Computed values

formula  symmetry  case  method  remark  result
bismuth sulfide (Bi2S3)  -  two-dimensional (2D) nanosheet  PBEsol+D3(BJ)  -  heat of formation -0.45 eV atom⁻¹
MgZnHgTe3  Imm2  -  PET-OMAD-S (machine-learned potential)  -  cell volume per atom 31.9 A^3/atom
InGaSb2  P3m1  -  MACE-MPA-0 (machine-learned potential)  -  heat of formation -0.13 eV atom⁻¹
Si3H  -  sheet, two layers, parallel, H over Si  LDA  -  E_vac − E_CBM 3.96 eV
HfSTe  -  two-dimensional (2D) nanosheet, two layers, turned 180°, S over Hf  PBE  doubtful  workfunction 4.73 eV
ZrN  P63/mmc  -  RPBE  -  DOS near E_F (about ±0.4 eV) 0.277 states/eV per atom
ordered MnAlSi0.5Ge0.5  No. 99  1 + 1 superlattice  rSCAN  -  net magnetic moment μ 0.67 Bohr magnetons per atom
Sb2Se2Te  -  two-dimensional (2D) nanosheet, two layers, turned 180°, Se over Sb  HSE06  doubtful  E_vac − E_CBM 4.10 eV
platinum nickel germanide (PtNiGe2)  No. 26  -  PBEsol  -  DOS near E_F (about ±0.4 eV) 0.323 states/eV per atom
scandium aluminum gallium nitride (Sc4AlGaN6)  No. 47  1 + 1 superlattice  PBE  -  D_calc 4.612 g/cm^3; mean distance to the closest neighbouring atom 2.167 angstrom; a-axis length 3.114 angstrom; unit cell dimension b 4.491 angstrom; c lattice constant 9.283 angstrom; average distance d_avg from Ga to the 6 nearest atoms 2.194 angstrom
HfTiTa2Nb2C6  P3m1  1 + 1 superlattice  revPBE  -  DOS near E_F (about ±0.4 eV) 0.304 states/eV per atom
tantalum molybdenum selenide (TaMoSe4)  No. 187  -  SCAN  doubtful: it includes the strain energy of another functional's geometry  heat of formation -0.76 eV atom⁻¹